{"formula": "Cd2HgZn3Te6", "sg": "P3m1", "case": "P3m1 order with 10% unlike pairs", "xc": "Stillinger-Weber (force field)", "energy per atom referenced to the P3m1-ordered phase with 20% unlike pairs [meV/atom]": 0.003}